{"formula": "Na3Pa2ZrTe6", "sg": "C2/m", "xc": "r2SCAN+rVV10", "density of states at the Fermi energy including spin-orbit interaction [per eV per atom]": 0.58}